Computed values

## 3C-SiC in F-43m, #216, N interstitial
DD-RSH-CAM results
remark: a lower state may be missing; a charge may not be stable; this method missed its lab check
q_min (lowest stable charge state): -1 e

## baddeleyite (ZrO2), Ru at the Zr position
HSE06 results
remark: a charge may not be stable
q_min (lowest stable charge state): -4 e

## A-La2O3, Ar interstitial
HSE06 results
remark: the carriers may be the host's own; a lower state may be missing; a further charge may be stable; this method missed its lab check
q_min (lowest stable charge state): 0.00 e

## cristobalite-like GeSe2 in I-42d, #122, O at the Se position
HSE06 results
remark: a charge may not be stable; a further charge may be stable; the carriers may be the host's own
q_min (lowest stable charge state): -2 e

## wurtzite CdS, Ru at the Cd position
r²SCAN+rVV10 with HSE06 band edges results
remark: a charge may not be stable
q_min (lowest stable charge state): -1 e

## Ge, W interstitial
HSE06 results
remark: a lower state may be missing; a further charge may be stable; this method missed its lab check
q_min (lowest stable charge state): 0.00 e

## HfO2 in Pca21, Cu on Hf's site
DD-RSH-CAM results
remark: a further charge may be stable; this method missed its lab check
q_min (lowest stable charge state): -3 e

## ZnSe, Sb at the Zn position
DD-RSH-CAM results
remark: a further charge may be stable
q_min (lowest stable charge state): -1 e

## rutile SnO2 in P42/mnm, Gd on Sn's site
DD-RSH-CAM results
remark: a lower state may be missing; a further charge may be stable; this method missed its lab check
q_min (lowest stable charge state): -1 e

## molybdenite (MoS2) in P63/mmc, #194, Li at the Mo position
r²SCAN+rVV10 with HSE06 band edges results
remark: a charge may not be stable; a lower state may be missing; a further charge may be stable
q_min (lowest stable charge state): -3 e

## Dy2O3 in Ia-3, #206, Ga at the Dy position, on the 8a site with 6 O neighbours at a mean 2.28 Å
HSE06 results
remark: a further charge may be stable
q_min (lowest stable charge state): -2 e

## In4AsP3 in P-43m, #215, Ti interstitial, an ordered alloy
HSE06 results
remark: a lower state may be missing; a further charge may be stable; this method missed its lab check
q_min (lowest stable charge state): 0.00 e

## orthorhombic Sb2Se3, B at the Sb position, on the 4c site with 6 Se neighbours at a mean 2.95 Å
r²SCAN+rVV10 with HSE06 band edges results
remark: a further charge may be stable; a charge may not be stable; a lower state may be missing
q_min (lowest stable charge state): -2 e

## GaAs, Ni at the Ga position
HSE06 results
remark: a charge may not be stable; this method missed its lab check
q_min (lowest stable charge state): -2 e

## HfZrO4 in Cmmm, Ta on Hf's site
r²SCAN with HSE06 band edges results
remark: the carriers may be the host's own; a charge may not be stable; a further charge may be stable; this method missed its lab check
q_min (lowest stable charge state): -3 e

## α-Al2O3, Si interstitial
r²SCAN with HSE06 band edges results
remark: a lower state may be missing; a charge may not be stable
q_min (lowest stable charge state): -4 e